Calculations on Sb_S (next to 3 Cu and 1 Ge) in Cu2GeS3 in #44 (1/15 substitution) with LDA yield a density of states N(E) averaged over approximately EF ± 0.4 eV of 0.223 states/eV per atom.
Calculations on neutral antisite vanadium on the molybdenum sublattice in CrMoV2 in #123 (32-atom simulation cell) with HSE06 yield a density of states N(E) averaged over approximately EF ± 0.4 eV of 0.774 states/eV per atom.
With LDA, we obtain for a (100)-oriented CuFeZr3 surface in #12 (7.8 Å slab) (remark: doubtful: it includes the strain energy of another functional's geometry) a surface energy σ of 1.97 J m⁻².
With PBEsol, we obtain for PtTi4Zn in #123 a frequency of the lowest Γ-point optical mode (negative values denote imaginary frequencies) of 100.8 1/cm.
Calculations on Ru3RhAl4 in I4/mmm with PBEsol yield a frequency of the lowest Γ-point optical mode (negative values denote imaginary frequencies) of 154.2 1/cm.
With PBEsol+DMFT, we obtain for Ni_Mg× (site 1 of 3) in Mg5Ni3O8 in #166 (32-atom simulation cell) a largest lasting magnetic moment of any d shell in the paramagnetic regime of 1.888 Bohr magnetons and a largest instantaneous d-shell magnetic moment of 1.915 Bohr magnetons.
Calculations on a (100)-oriented Mo4Ta5 surface in #139 (19.3 Å slab) with r2SCAN yield a density of states N(E) averaged over approximately EF ± 0.2 eV of 0.757 states/eV per atom.
With PET-OMAD-S (machine-learned potential), we obtain for a (100)-oriented BaCuSi surface in #129 (6.2 Å slab) a surface energy σ of 0.52 J m⁻².
Calculations on CdSTe2Zn2 in #8 with r2SCANh yield a calculated band gap Eg of 1.60 eV.
Calculations on a (100)-oriented AsCuSe surface in #62 (5.8 Å slab) with r2SCAN+SOC (remark: doubtful: it includes the strain energy of another functional's geometry) yield a surface energy σ of 0.38 J m⁻².
With TM, we obtain for a (100)-oriented ordered PbSe0.5Te0.5 surface in #31 (6.8 Å slab) (remark: doubtful: it includes the strain energy of another functional's geometry) a surface energy σ of 0.48 J m⁻².
With HSE06, we obtain for a (11-20)-oriented H6K2NiPd surface in #164 (5.6 Å slab) an ionisation energy of 2.39 eV.